Calculated properties

When Ga2TeSe (R3m) (+1.5% uniaxial strain along [1-100]) is calculated with PBE+D3(BJ), the lowest optical phonon at the zone centre (negative if imaginary) is 49.02 cm⁻¹.
We ran GGA-PBEsol on Al₄HfZrC₅ (R3m) (ε_biax = -3% in the (0001) plane) and found that its volume is 11.3 Å³/atom.
When ScMn₆Sn₆ (P6/mmm) ((0001)-layered antiferromagnetic order) is calculated with optB86b-vdW, the calculated band gap is 0.00 eV.
Measurements on SiC (phase not stated) find a formation enthalpy of -65.3 kJ/mol (298 K). We ran PET-OMat-S+D3(BJ) (machine-learned potential) on SiC (P63/mmc) and found that its energy of formation is 0.31 eV/atom.